a dielectric-dependent hybrid with spin–orbit coupling gives the PbTiO$_3$/SrGe$_{0.75}$Ti$_{0.25}$O$_3$ heterojunction on a (001) SrTiO$_3$ substrate (remark: this method failed a lab check: barrier for electrons) a CBM of SrGe0.75Ti0.25O3 relative to PbTiO3 of 0.680 eV.
r²SCAN+rVV10 predicts that orthorhombic LaRh(010) grown on orthorhombic GeS(100) has a minimum interfacial distance of 2.37 Å and an interface dipole potential step ΔV of -1.49 eV.
r²SCAN+rVV10 predicts that SiO$_2$(101) [P4$_1$2$_1$2] grown on 1L-WS$_2$ (remark: this method missed its lab check) has a bulk static ε$_r$ of the film material along the surface normal of 4.01 and a bulk high-frequency dielectric constant of the film material along the film normal of 2.25.
r2SCAN meta-GGA gives ScCu$_2$Ga in contact with CdZnTe$_2$(001) an interface energy of -0.01 J m⁻².